HSE06 run on theta-Al₂O₃, fluorine-for-oxygen substitution, charge 0, spin 1/2, on the O site with 3 Al at a mean 1.79 Å, about Cs symmetry, nucleus: O with 4 Al at 1.80 to 1.99 Å, 1.8 Å from the atom with the most spin, mean of 2 alike (remark: this charge is never the stable one) finished: isotropic ¹⁷O hyperfine coupling a = -64.6 MHz, axial ¹⁷O hyperfine coupling b (A∥ = a + 2b) = -6.15 MHz, quadrupole coupling eQVzz/h of ¹⁷O = -0.77 MHz, field-gradient asymmetry η = 0.38, net spin on the atom (in its Voronoi cell) = 0.050 electrons, net s spin on the atom (in its PAW sphere) = 0.007 electrons
HSE06 run on monoclinic O₂Zr, antimony-for-zirconium substitution, charge 0, spin 1/2, about C1 symmetry, nucleus: O with 1 Sb at 2.01 Å and 2 Zr at 2.07 to 2.17 Å, 2.01 Å from the atom with the most spin (remark: this charge is never the stable one) finished: isotropic ¹⁷O hyperfine coupling a = -46.2 MHz, axial ¹⁷O hyperfine coupling b (A∥ = a + 2b) = -12.5 MHz, quadrupole coupling eQVzz/h of ¹⁷O = -3.94 MHz, field-gradient asymmetry η = 0.35, net spin on the atom (in its Voronoi cell) = 0.073 electrons, net s spin on the atom (in its PAW sphere) = 0.006 electrons
PBEsol on HSE06 geometries run on monoclinic HfO2 [P21/c], interstitial N next to interstitial N, charge +1, spin 1/2, about C1 symmetry, nucleus: O with 3 Hf at 2.04 to 2.12 Å, 2.53 Å from the atom with the most spin (remark: this charge is never the stable one) finished: isotropic ¹⁷O hyperfine coupling a = -8.85 MHz, axial ¹⁷O hyperfine coupling b (A∥ = a + 2b) = -4.68 MHz, net spin on the atom (in its Voronoi cell) = 0.030 electrons
PBEsol on HSE06 geometries run on quartz (O₂Si) [P3₂21], silver-for-silicon substitution, charge 0, spin 1/2, about C2 symmetry, nucleus: O with 2 Si at 1.61 Å, 2.57 Å from the atom with the most spin, mean of 2 alike (remark: HSE06, which gave the structure, may spread the hole too far) finished: isotropic ¹⁷O hyperfine coupling a = -5.10 MHz, axial ¹⁷O hyperfine coupling b (A∥ = a + 2b) = -3.53 MHz, quadrupole coupling eQVzz/h of ¹⁷O = -5.05 MHz, net spin on the atom (in its Voronoi cell) = 0.021 electrons
PBEsol on HSE06 geometries run on anatase O₂Ti [I4₁/amd], nitrogen-for-oxygen substitution, charge 0, spin 1/2, about C2v symmetry, nucleus: O with 3 Ti at 1.93 to 1.99 Å, 2.75 Å from the atom with the most spin, mean of 4 alike (remark: this charge is never the stable one) finished: isotropic ¹⁷O hyperfine coupling a = -8.22 MHz, axial ¹⁷O hyperfine coupling b (A∥ = a + 2b) = -7.40 MHz, quadrupole coupling eQVzz/h of ¹⁷O = -0.78 MHz, net spin on the atom (in its Voronoi cell) = 0.048 electrons
r2SCAN on HSE06 geometries run on HfO₄Zr [Pc], silicon-for-hafnium substitution, polar orthorhombic phase, Hf and Zr in alternate (001) planes, charge -1, spin 1/2, about C1 symmetry, nucleus: O with 1 Si at 1.70 Å, 1 Hf at 2.11 Å and 1 Zr at 2.26 Å, 1.7 Å from the atom with the most spin (remark: in a test radical the isotropic part was over 25% off the all-electron value) finished: isotropic ¹⁷O hyperfine coupling a = -52.8 MHz, axial ¹⁷O hyperfine coupling b (A∥ = a + 2b) = -7.48 MHz
r2SCAN on HSE06 geometries run on HfO₄Si [I4₁/amd], vacancy on the oxygen sublattice, charge -3, spin 1/2, about Cs symmetry, nucleus: O with 1 Si at 1.62 Å and 2 Hf at 2.16 to 2.17 Å, 3.69 Å from the atom with the most spin, mean of 2 alike (remark: the state is in doubt; in a test radical the isotropic part was over 25% off the all-electron value) finished: isotropic ¹⁷O hyperfine coupling a = -20.0 MHz, axial ¹⁷O hyperfine coupling b (A∥ = a + 2b) = -2.75 MHz
DD-PBE0 on HSE06 geometries run on OZn, vacancy on the zinc sublattice, charge +1, spin 3/2, about C3v symmetry, nucleus: O with 3 Zn at 2.00 to 2.01 Å, with the most spin, mean of 3 alike finished: isotropic ¹⁷O hyperfine coupling a = -16.9 MHz, axial ¹⁷O hyperfine coupling b (A∥ = a + 2b) = -40.6 MHz, quadrupole coupling eQVzz/h of ¹⁷O = -12.8 MHz, net spin on the atom (in its Voronoi cell) = 0.829 electrons
PBEsol on HSE06 geometries run on GaInO₄Zn [P2/m], complex formed by an interstitial hydrogen atom and an interstitial fluorine atom, Ga and Zn ordered in rows, charge +1, spin 1/2, about C1 symmetry, nucleus: O with 2 Ga at 1.81 to 2.07 Å and 1 Zn at 2.02 Å, 2.25 Å from the atom with the most spin (remark: a lower, rearranged state exists) finished: isotropic ¹⁷O hyperfine coupling a = -24.8 MHz, axial ¹⁷O hyperfine coupling b (A∥ = a + 2b) = -53.9 MHz, quadrupole coupling eQVzz/h of ¹⁷O = -3.74 MHz, net spin on the atom (in its Voronoi cell) = 0.335 electrons